Calculated properties

crystal, space group, system, functional, result
ZnGaN2, P3m1, no spin, r2SCAN meta-GGA, formation enthalpy -0.3 eV atom⁻¹
BiGeS4, P2/c, -, r²SCAN+rVV10, formation enthalpy -0.4 eV atom⁻¹
FeOsO4, P21212, transition: Néel, "HSE06 fit to orders, Monte Carlo", "T_N (HSE06, fit to magnetic configurations) 820 K"
TaMo4C, P4/nmm, -, r2SCAN meta-GGA, mean atomic volume 14 Å³ per atom